First-principles data

1. aqueous-phase scission of the silicon–germanium bond in Si(OH)<sub>3</sub>-Ge(SiH<sub>3</sub>)<sub>3</sub> (a molecular model for SiGe) by the OH⁻ ion, 3 additional explicit H₂O, etchant at 1 mol L⁻¹, associative reaction path: ωB97M-V/SMD//B3LYP-D4 (remark: this method missed its lab check) E<sub>el</sub>(product complex) − E<sub>el</sub>(separated reactants) -164.7 kJ mol⁻¹
2. AlN(10-10), with one OH on each top Al and one H on each top N, reaction O-H* + WF6 → O-WF5* + HF (first ligand exchange), 0.93 nm² cell: rev-vdW-DF2//r2SCAN+rVV10 (remark: r2SCAN+rVV10 missed its lab check on barriers; other bonds change too) activation barrier relative to the adsorbed state 0.30 eV, overall reaction barrier, maximum energy rise from any state to a subsequent state, including product desorption 0.66 eV
3. IrAl in Pm-3m, cubic, W diffusion by exchange with a vacancy, substituting for Al, as a complex with a vacant Al site: PBEsol on r2SCAN geometries (remark: not checked against measurements; activation energies built on it missed their lab check) E<sub>m</sub> (3D) 3.74 eV, highest saddle-point energy for solute jumps, relative to the most stable solute–vacancy pair 3.74 eV
4. ZB GaAs, Mg–Li complex (Mg<sub>Ga</sub>–Li<sub>i</sub>), charge 0, C2v symmetry, local vibrational mode: the 3rd highest of 6: r2SCAN meta-GGA harmonic wavenumber ν̃ 370 cm-1, vibrational wavenumber in the harmonic approximation using a cell with 64 sites and a single k point 371 cm-1, harmonic wavenumber ν̃ of the ⁶Li-labeled defect (⁶Li replacing ⁷Li) 396 cm-1, harmonic frequency with ²⁶Mg replacing ²⁴Mg at the defect's Mg site 370 cm-1
5. rhombohedral LaAlO3 in R-3c, interstitial Ag: HSE06 hybrid DFT (remark: a lower state may be missing; this method missed its lab check on levels) PL band width W(300 K) for electron capture by the +2 state 0.75 eV
6. amorphous Ga-Zn oxide (Ga:Zn = 1:2), Ga atom (bonded to 4 O; 3.36 Å from the defect) at an O vacancy (charge +2; the missing O was bonded to 2 Ga and 1 Zn; nearest metals Zn at 2.8 Å, Ga at 2.9 Å, Ga at 3.0 Å, Zn at 3.0 Å and Ga at 3.3 Å): LAK on r2SCAN geometries (remark: such values missed their lab check; a learned potential made the glass; includes a lasting rearrangement of the glass) ⁷¹Ga C_Q -22.2 MHz
7. α-cristobalite SiO<sub>2</sub>(101) with 4.9 Q³ silanols/nm², surface O atom (bonded to Si, and to V of the adsorbate; 0.3 Å below the adsorbate-free surface's top heavy atom) beside the adsorbed product of the step O-VCl3* + H2O → O-VCl2(OH)* + HCl (earlier: VCl4 binds at O-H and loses Cl as HCl), surface concentration Γ = 0.61 nm⁻²: r2SCAN ΔSCF on r2SCAN+rVV10 geometries (remark: its lab check passed, but had no case like this; the product may have lower forms) E<sub>B</sub>(O 1s) (adsorbate-free surface E<sub>vac</sub> = 0, calibrated to one experimental line) 537.37 eV, binding energy offset of the oxygen 1s photoemission peak from the substrate's own peak -0.61 eV, O 1s CLS in the initial-state approximation, relative to the substrate peak 0.35 eV, O 1s final-state shift vs. the substrate line -0.96 eV
8. the reaction Co(CH2CHCH2)(CO)3* → Co(CO)3* + CH2CHCH2* on Si-terminated CoSi2(111) precovered with 8.1 Cl per nm², 1.49 nm² cell: harmonic transition-state theory on RPBE//rev-vdW-DF2 (remark: the surface itself rearranges; a lower path may have been missed; may be too fast, as any rise to the separated fragments isn't counted; the reactant is unbound in this method, so this means little) log10 k<sub>fwd</sub> (s⁻¹) at 200 °C -20.5, log10 k<sub>fwd</sub> (s⁻¹) at 300 °C -14.6, log10 k<sub>fwd</sub> (s⁻¹) at 400 °C -10.5